## pristine TiN (100) facet, surface Ti atom (bonded to 5 N, and to 2 C of the adsorbate; 0.1 Å below the adsorbate-free surface's top heavy atom) beside intact adsorbed C2H4, coverage 0.86 per nm²
RPBE ΔSCF on r2SCAN+rVV10 geometries results
remark: its lab check passed, but had no case like this
core-level Ti 2p3/2 binding-energy shift (relative to the substrate's own line): 0.05 eV

## clean anatase TiO$_2$(101), surface Ti atom (bonded to 5 O, and to O of the adsorbate; 0.6 Å below the adsorbate-free surface's top heavy atom) beside intact adsorbed MoO2Cl2, coverage 0.86 per nm²
PBEsol ΔSCF on r2SCAN+rVV10 geometries results
remark: its lab check passed, but had no case like this; partly dissociated, with a bond stretched by over 18%; less sure for a transition metal in a compound
core-level Ti 2p3/2 binding-energy shift (relative to the substrate's own line): 0.04 eV

## bare, unpassivated (001) surface of the C54 polymorph of TiSi$_2$, surface Ti atom (bonded to H and 8 Si, and to C of the adsorbate; 0.1 Å above the adsorbate-free surface's top heavy atom) beside intact adsorbed GaMe3, coverage 0.64 per nm²
PBEsol ΔSCF on r2SCAN+rVV10 geometries results
remark: its lab check passed, but had no case like this; the thin slab distorts; the surface is metastable, as it has a lower form; at best metastable, as a reacted form is lower
core-level Ti 2p3/2 binding-energy shift (relative to the substrate's own line): 0.62 eV

## α-cristobalite SiO2(101) with 4.9 single silanols per nm², Ti atom (in C12H33N4Ti; bonded to 4 N, and to O of the surface) of reacted Ti(NEtMe)4 (turned into C12H33N4Ti (with H from the slab, on O)), coverage 0.61 per nm²
r2SCAN ΔSCF on r2SCAN+rVV10 geometries results
remark: not checked against measurements; other products may be lower; less sure for a transition metal in a compound
core-level Ti 2p3/2 binding-energy shift (relative to Ti bonded to 4 N in gaseous Ti(NEtMe)4): 0.97 eV
initial-state part of the Ti 2p3/2 shift (relative to Ti bonded to 4 N in gaseous Ti(NEtMe)4): 1.68 eV
final-state (screening) part of the Ti 2p3/2 shift (relative to Ti bonded to 4 N in gaseous Ti(NEtMe)4): -0.71 eV

## bare a-InGaZnO$_4$ surface, Ti atom (bonded to 4 N, and to O of the surface) of intact adsorbed Ti(NMe2)4, coverage 0.86 per nm²
r2SCAN ΔSCF on r2SCAN+rVV10 geometries results
remark: not checked against measurements; one small patch, and a learned potential made the glass; at best metastable, as a reacted form is lower; less sure for a transition metal in a compound
core-level Ti 2p3/2 binding-energy shift (relative to Ti bonded to 4 N in gaseous Ti(NMe2)4): 1.53 eV
initial-state part of the Ti 2p3/2 shift (relative to Ti bonded to 4 N in gaseous Ti(NMe2)4): 2.59 eV
final-state (screening) part of the Ti 2p3/2 shift (relative to Ti bonded to 4 N in gaseous Ti(NMe2)4): -1.06 eV

## pristine RuAl (110) facet, Ti atom (bonded to 4 F, and to Ru of the surface) of intact adsorbed TiF4, coverage 1.00 per nm²
RPBE ΔSCF on r2SCAN+rVV10 geometries results
remark: not checked against measurements; less sure for a transition metal in a compound
core-level Ti 2p3/2 binding-energy shift (relative to Ti bonded to 4 F in gaseous TiF4, after adding the adsorbate-free surface's work function): -6.80 eV

## bare W(110), Ti atom (in C6H18N3Ti; bonded to 3 N, and to 2 W of the surface) of the adsorbed product of the step Ti(NMe2)4 → Ti(NMe2)3* + NMe2*, coverage 0.88 per nm²
RPBE ΔSCF on r2SCAN+rVV10 geometries results
remark: not checked against measurements; the product may have lower forms; less sure for a transition metal in a compound
core-level Ti 2p3/2 binding-energy shift (relative to Ti bonded to 4 N in gaseous Ti(NMe2)4, after adding the adsorbate-free surface's work function): -1.44 eV

## hydroxylated α-Al$_2$O$_3$ (0001) facet with bridge-bonded OH at a surface concentration of 15.3/nm², Ti atom (bonded to 4 Cl, and to 3 O of the surface) of intact adsorbed TiCl4, coverage 0.73 per nm²
r2SCAN ΔSCF on r2SCAN+rVV10 geometries results
remark: not checked against measurements; less sure, as electrons probably drifted into a level that the hole pulls down; less sure for a transition metal in a compound
core-level Ti 2p3/2 binding-energy shift (relative to Ti bonded to 4 Cl in gaseous TiCl4): -2.88 eV
final-state (screening) part of the Ti 2p3/2 shift (relative to Ti bonded to 4 Cl in gaseous TiCl4): -1.55 eV